When Cd3Pt2 in P-3m1, trigonal is calculated with DFT (PBEsol), the DOS within ~0.2 eV of EF is 0.381 states/eV per atom, the Hill-averaged shear modulus GH is 27.81 GPa, the Hill-averaged Young's modulus is 77.47 GPa, the C11 is 155.9 GPa, the C12 is 112.4 GPa and the C13 is 78.14 GPa. When La4Sc4SeS in C2/m (on the lattice of La4Al4SeS) is calculated with HISS+SOC, the DOS within ~0.2 eV of EF is 0.629 states/eV per atom. We ran r2SCAN meta-GGA on Al5Cu4Rh in P4/m, tetragonal and found that its DOS within ~0.2 eV of EF is 0.217 states/eV per atom. We ran AM05 on PbNbO3 in Pm-3m and found that its DOS within ~0.2 eV of EF is 0.398 states/eV per atom. We ran OFR2 on AlNiPdTi in F-43m, cubic and found that its DOS within ~0.2 eV of EF is 0.836 states/eV per atom and its mean Fermi speed is 3.201 10⁵ m/s. We ran r²SCAN+SOC on ZnRu2V in P4/mmm, tetragonal (under 12 GPa) and found that its DOS within ~0.2 eV of EF is 0.601 states/eV per atom and its mean Fermi speed is 3.794 10⁵ m/s. When Ta2NbSi in Ama2 (-0.5% biaxial strain in the (010) plane) is calculated with r2SCAN meta-GGA, the DOS within ~0.2 eV of EF is 1.040 states/eV per atom, the strain energy is 0.874 meV per atom and the avg. in-plane stress (+ = tension) is -1.525 GPa. We ran r²SCAN+D3(BJ)-ATM on WTi3C4 in P-6m2 and found that its DOS within ~0.2 eV of EF is 0.797 states/eV per atom. We ran HSE06 hybrid DFT on PtRhZr in P63/mmc, hexagonal and found that its DOS within ~0.2 eV of EF is 0.479 states/eV per atom. We ran DFT (PBEsol) on ordered Ti0.75Zr0.25Ru in Pmmm, orthorhombic and found that its DOS within ~0.2 eV of EF is 0.280 states/eV per atom, its Hill-averaged shear modulus GH is 105.0 GPa, its Hill-averaged Young's modulus is 272.0 GPa, its Hill-averaged Poisson ratio is 0.296, its polycrystalline P-wave velocity is 6.364 km/s and its transverse sound velocity vt of the polycrystalline aggregate is 3.426 km/s. When GaZnRhIr in F-43m, cubic is calculated with r²SCAN-L, the DOS within ~0.2 eV of EF is 0.259 states/eV per atom and the mean Fermi speed is 8.705 10⁵ m/s. We ran DFT (PBEsol) on GaZr3 in Pmmn, orthorhombic and found that its DOS within ~0.2 eV of EF is 0.957 states/eV per atom, its Hill-averaged shear modulus GH is 35.48 GPa, its Hill-averaged Young's modulus is 95.77 GPa, its Hill-averaged Poisson ratio is 0.350, its polycrystalline P-wave velocity is 4.652 km/s and its transverse sound velocity vt of the polycrystalline aggregate is 2.237 km/s.